Simulation summary

wurtzite GaN with Li on 12.5% of the cation sites and Ta on 12.5% of the cation sites, stress-free, one quasi-random Ga36Li6Ta6N48 cell by HSE06 (remark: not checked against measurements; functionals disagree widely) → k_t² 0.4 %
loss of one F atom from adsorbed SiF$_{4}$ to the W(110) surface, leaving SiF$_{3}$* and F* by rev-vdW-DF2 (remark: this method missed its lab check; DFT didn't follow the whole path) → reaction barrier measured from the adsorbed reactant 0.21 eV, transition-state energy relative to the gas-phase reactant -0.01 eV
AlMe3 adsorbed on chlorinated rutile TiO2(110), with 2.6 terminal Cl and 2.6 bridging Cl per nm², coverage 0.87 per nm², reacted: split into AlCH3 (on Cl and O) and C2H6 (unbound), 2 Al-C bonds opened and 1 C-C bond formed by HSE06-D3//r2SCAN+rVV10 (remark: not checked against measurements; electrons probably enter the slab's conduction band, so it's sensitive to the cell and method; depends on the slab's thickness; counts from the monomer, though the vapour can be largely dimers; other products may be lower) → reaction energy for chemisorption from the gas, with reaction at the surface (negative = exothermic) -3.13 eV
α-cristobalite SiO2(101) with 4.9 single silanols per nm², Hf atom (in C6H17HfN2O2; bonded to 2 N and 2 O, and to 2 O of the surface) of the adsorbed product of the step O-Hf(NEtMe)3* + H2O2 → O-Hf(NEtMe)2(OOH)* + HNEtMe (earlier: Hf(NEtMe)4 binds at O-H and loses NEtMe as HNEtMe), coverage 0.61 per nm² by r2SCAN+rVV10 (remark: the product may have lower forms) → vertical distance above the highest heavy atom of the adsorbate-free surface 1.3 Å
amorphous In-Ga-Zn oxide (In:Ga:Zn = 1:1:2), Zn atom (neighbours O at 1.83, 1.91 and 2.20 Å; H at 1.65 Å; nearest metal Ga at 2.74 Å; 1.65 Å from the defect) at an O vacancy holding one H (charge +1; as H on metal; the missing O was bonded to 1 In and 3 Zn; nearest metals Zn at 1.8 Å, In at 2.1 Å, Zn at 2.3 Å, Zn at 2.5 Å and Zn at 3.6 Å) by HSE06 on r2SCAN geometries (remark: such values missed their lab check; a learned potential made the glass) → ⁶⁷Zn NMR quadrupolar coupling parameter C_Q 34.2 MHz, quadrupolar asymmetry parameter η$_{Q}$ 0.80
amorphous InGaZnO$_{4}$ surface at a coverage of 6.9 OH per nm², Cl atom (in Cl3Hf; bonded to Hf; one of 2 alike) of the adsorbed product of the step O-H* + HfCl4 → O-HfCl3* + HCl, coverage 0.86 per nm² by r2SCAN+rVV10 (remark: one small patch, and a learned potential made the glass; the surface is metastable, as it has a lower form; the product may have lower forms) → Cl–Hf bond length 2.37 Å, vertical distance above the highest heavy atom of the adsorbate-free surface 2.9 Å
elementary step MoF$_{6}$* → MoF$_{5}$* + F* on F-covered Mo(110) with 7.1 preadsorbed F atoms per nm², 1.12 nm² cell by RPBE//rev-vdW-DF2 (remark: the layer rearranges into a higher form than its reference, and a lower one may exist; it may split as it lands; no saddle, as the path falls straight to the products; further bonds break past the saddle) → height of the proposed path's energy maximum above the individually adsorbed products 1.73 eV
gas-phase reaction SiH2(NEt2)2 + H2O → SiH(NEt2)2(OH) + H2 by r2SCAN-D4//PBE0-D3(BJ) → ΔH(298 K) of reaction -107.6 kJ mol⁻¹
H loss from cyclo[C(CHCH$_{2}$)CHCHCHCH]* to the surface, giving cyclo[C(CHCH)CHCHCHCH]* + H*, on Ru(0001) by r2SCAN+rVV10//rev-vdW-DF2 (remark: the same calculation in rev-vdW-DF2 missed its lab check) → reaction barrier measured from the adsorbed reactant 0.42 eV
Hf_In with added H near the a-HfO$_{2}$/a-In$_{3}$GaZn$_{2}$O$_{8}$ interface, 3.1 Å into the amorphous In3GaZn2O8 from interface 1 by HSE06 (remark: one site in one model; not checked against measurements) → reaction energy for defect passivation using H$_{2}$ molecules as source or sink of atoms, Fermi level at the middle of the amorphous In$_{3}$GaZn$_{2}$O$_{8}$ band gap (exothermic negative) -1.33 eV
initially bare monoclinic ZrO$_{2}$ ($\bar{1}$11) surface at a HF coverage of 5.3 nm⁻², removal of one surface atom as H2O(g), 1.33 nm² cell by HSE06//r2SCAN+rVV10 (remark: not checked against measurements; a rebuilt layer, which a real surface needn't reach; an upper bound) → ΔE$_{removal}$ at the most favorable site found, with any ligands drawn from the surface 1.01 eV
baddeleyite-type hafnium oxide, P$_\text{i}$, with the pure elements as reservoirs by rev-vdW-DF2 with HSE06 band edges (remark: a lower state may be missing; not checked against measurements) → E$_{form}$ (E$_{F}$ at midgap) 3.03 eV, equilibrium charge state for a mid-gap Fermi level 3 e
2H-WSe2 (space group P63/mmc), Cr on W's site by DD-RSH-CAM (remark: less sure for a partly filled d or f shell; this method missed its lab check) → acceptor ionization energy (0/−1) 0.87 eV, E$_{c}$ − ε(0/−1) 0.63 eV
amorphous Ga-Zn oxide (Ga:Zn = 2:1), Ga atom (neighbours O at 1.85, 1.85 and 1.95 Å; nearest metal Ga at 3.12 Å; 1.79 Å from the defect) with the most spin in its sphere at an O vacancy (charge +1; the missing O was bonded to 2 Ga and 1 Zn; nearest metals Ga at 1.8 Å, Zn at 2.4 Å, Ga at 3.0 Å, Ga at 3.1 Å and Ga at 3.2 Å) by HSE06 on r2SCAN geometries (remark: a learned potential made the glass; this form is never the stable one in HSE06) → atomic s spin population ρ$_{s}$ in the PAW sphere 0.178 electrons, p component of the local spin magnetization in the PAW sphere 0.135 electrons, on-site d spin population (PAW sphere) 0.004 electrons
gas-phase dissociation SiMe2F → SiMe2 + F by r2SCAN-D4//ωB97X-D3(BJ) (remark: not checked against measurements) → bond strength (BDE, 0 K) 5.78 eV
gas-phase dissociative electron attachment e⁻ + Nb(NtBu)Cl → NbCl⁻ + NtBu by r2SCAN-D4//ωB97X-D3(BJ) (remark: not checked against measurements; a ground state's spin is unsure) → reaction threshold energy from thermochemistry at 0 K 4.14 eV